{"compound": "Cr3SnP", "space_group": "P-421m", "method": "r2SCAN+rVV10", "remark": "doubtful", "theoretical band gap Eg [eV]": 0.00}
{"compound": "Li6TaNbO16", "space_group": "C2", "method": "SevenNet-l3i5 (machine-learned potential)", "remark": "without LO-TO splitting", "highest phonon wavenumber at q = 0 (without LO–TO splitting) [1/cm]": 945}
{"compound": "GaAlN2", "space_group": "P3m1", "system": "-1.5% biaxial strain in the (0001) plane", "method": "DFT (PBEsol)", "energy difference ΔE with respect to the unstrained lattice [meV per atom]": 7.193, "mean in-plane stress σ∥ (positive = tensile) [GPa]": -7.056}
{"compound": "21R-SiC", "space_group": "R3m, No. 160", "system": "shear strain of +4.5% between the [0001] and [1-100] directions", "observed": "unstrained SiC (21R, R3m): band gap = 2.86 eV (exciton energy gap, at 4.2 or 6 K)", "method": "DFT (PBEsol)", "theoretical band gap Eg [eV]": 1.50}
{"compound": "InTe-I", "system": "-0.75% strain applied along the [110] axis", "method": "DFT (PBE)", "remark": "without LO-TO splitting", "highest phonon wavenumber at q = 0 (without LO–TO splitting) [1/cm]": 177}
{"compound": "trigonal ordered In0.5Ga0.5S", "space_group": "P-3m1, No. 164", "system": "(0001) in-plane biaxial strain of -0.75%", "method": "PBE+D3(BJ)", "remark": "doubtful", "static dielectric constant": 9.4}
{"compound": "rhombohedral ordered Si3.5Ge0.5C3", "space_group": "R3m, No. 160", "method": "GFN1-xTB (tight binding)", "remark": "without LO-TO splitting", "highest phonon wavenumber at q = 0 (without LO–TO splitting) [1/cm]": 782}
{"compound": "Al5P3As2", "space_group": "I-4m2", "method": "PET-OMat-S+D3(BJ) (machine-learned potential)", "volume per atom [Å³ per atom]": 21.2}
{"compound": "orthorhombic SnSi2O6", "space_group": "C222, No. 21", "system": "at 2.5 GPa", "method": "PBE0@PBE", "theoretical band gap Eg [eV]": 5.85}
{"compound": "theta-Al2O3", "observed": "band gap = 7.4 eV (θ)", "method": "HSE06@PBE", "theoretical band gap Eg [eV]": 6.49}
{"compound": "trigonal SbTaAs2Cl2", "space_group": "P3m1, No. 156", "method": "PET-OMat-S (machine-learned potential)", "remark": "doubtful: it includes the strain energy of another functional's geometry", "E_form [eV atom⁻¹]": -0.27}
{"compound": "orthorhombic HfZr2NbSi4", "space_group": "Pmmm, No. 47", "method": "DFT (PBEsol)", "theoretical density [g/cc]": 6.966, "average nearest-neighbour interatomic distance [Å]": 2.670, "lattice parameter along the a axis [Å]": 3.786, "unit-cell parameter b [Å]": 4.683, "c-axis length [Å]": 7.612, "mean Nb-site bond distance (CN = 4) [Å]": 2.649}